Simulation summary

DFT (PBEsol) run on Fe2Ir3Zn in P4/mmm, (110) surface, 5.7 Å film finished: net magnetization = 0.9 μB/atom